Computed values

compound & symmetry & case & method & remark & highest zone-center phonon [cm⁻¹] \\
\hline
SnPb$_2$CGe$_2$ & #119 & +1.8% shear strain between [001] and [110] & PBEsol & without LO-TO splitting & 406 \\
Pd$_3$Au intermetallic & #139 & at 2 GPa & PBEsol & without LO-TO splitting & 217 \\